DFT results

At the r2SCAN+D3(BJ) level, an orthorhombic Ca$_2$MgS$_3$(100) slab (Immm) (film thickness 11.6 Å) shows a VBM depth below vacuum of 4.74 eV.
According to r2SCAN+SOC, a neutral Pd-on-Ge antisite (next to 4 Pd and 5 Pt) in PdPt3Ge2 (Pmc21) (24-atom cell) has an electronic DOS in a window of about ±0.4 eV centered on the Fermi energy of 0.417 states/eV per atom.
According to DFT (r2SCAN), a neutral vacancy on the Ag sublattice (V$_{Ag}$) (6-fold site) in tetragonal CsAgCl$_3$ (I4/mmm) (40-atom supercell) has an electronic DOS in a window of about ±0.4 eV centered on the Fermi energy of 0.272 states/eV per atom.
According to DFT-PBEsol, a tetragonal AgCu$_4$(001) slab (P4/nmm) (film thickness 17.1 Å) has a surface energy per unit area of 1.05 J/m².
At the hybrid DFT (HSE06) level, a cubic IrCoCuAl(110) slab (F$\bar{4}$3m) (film thickness 6.2 Å) shows a magnetic moment per atom of 0.48 μ_B/atom.
According to r2SCAN+SOC, a neutral In vacancy in AgCu3In (P-1) (30-atom cell, from the pure elements) (remark: doubtful: it includes the strain energy of another functional's geometry) has a formation energy of 1.43 eV.
At the DFT (r2SCAN) level, an As substitutional on Ge (As$_{Ge}$) in rhombohedral Mg$_2$YCu$_2$Ge$_2$ (R$\bar{3}$m) (1/14 substitution) (remark: doubtful) shows a substitution energy of -0.06 eV.
At the DFT (r2SCAN) level, the neutral Mg self-interstitial (Mg$_{i}$) in monoclinic MgCd$_2$Zn$_2$O$_5$ (Cm) (relative to the pure elements, supercell of 30 atoms) shows a formation energy of -0.13 eV.
According to hybrid DFT (HSE06), a neutral vacancy on the W sublattice (V$_{W}$) (site 1 of 2) in hP16-WB$_3$ (P6$_3$/mmc) (48-atom supercell) has an electronic DOS in a window of about ±0.4 eV centered on the Fermi energy of 0.216 states/eV per atom.
At the DFT-PBEsol level, tetragonal BaMg$_2$Sn$_2$ (P4/nmm) shows an average volume per atom of 28.6 A^3/atom.
At the PBE0-1/3 level, Al substituting for Zn in Lu2ZnO4 (C2/m) (1 in 4) (remark: doubtful) shows a theoretical maximum gap around the Fermi energy of 2.408 eV.
At the DFT-PBEsol level, the (010) surface of Ba3Ge4 (Immm) (7.5 Å film) shows a theoretical E$_{gap}$ of 0.00 eV.
At the PET-MAD-S 1.6 (machine-learned potential) level, SrInP (Pnma) shows a bulk modulus K of 49 GPa.
According to TM, the neutral Se self-interstitial (Se$_{i}$) in orthorhombic Pb$_5$S$_3$SeTe (Imm2) (relative to the pure elements, supercell of 30 atoms) (remark: doubtful: it includes the strain energy of another functional's geometry) has a formation energy of 0.87 eV.
According to DFT-PBEsol, an orthorhombic MgHg$_2$SSe$_2$(010) slab (Cmc2$_1$) (film thickness 10.9 Å) has an electron affinity (EA) of 4.66 eV.
According to DFT (r2SCAN), the (11-20) surface of CoCu6Al (R-3m) (6.0 Å film) has a magnetic moment per atom of 0.24 μ_B/atom.